Calculated properties

r2SCAN on HSE06 geometries gives Mn incorporated on the Ga sublattice in GaN (charge 0, spin 2, about C3v symmetry, nucleus: N with 4 Ga at 1.94 to 1.95 Å, 4.92 Å from the atom with the most spin, mean of 6 alike) a ¹⁴N quadrupole coupling constant e²qQ/h of -0.13 MHz and a site spin magnetisation (Voronoi-cell integration) of 0.007 electrons.
r2SCAN on HSE06 geometries predicts that P on Si's site next to P on Si's site in beta-Si3N4 [P63/m] (charge -1, spin 1/2, about C1 symmetry, nucleus: N with 2 Si at 1.64 Å, 2.45 Å from the atom with the most spin) (remark: this charge is never the stable one) has a ¹⁴N quadrupole coupling constant e²qQ/h of -1.34 MHz and a site spin magnetisation (Voronoi-cell integration) of 0.104 electrons.